Simulation summary

DFT-PBEsol gives GaIn₃O₆ (Pm) (remark: doubtful) a mh* (harmonic average over directions) of 1.936 m_e.
DFT-PBEsol predicts that Rh2O3(II)-type Ga₂O₃ (-2.4% biaxial strain in the (001) plane) has a mh* (harmonic average over directions) of 1.506 m_e, an E_strain of 15.42 meV/atom and a ⟨σ∥⟩ (tension positive) of -10.89 GPa.